Q: What does TPSS give for an iodine substitutional on selenium (site 2 of 3) in Hf2Se3Te (P3m1, trigonal) (1 of 12 replaced) (remark: doubtful: it includes the strain energy of another functional's geometry)?
A: The substitutional energy is 0.7 eV.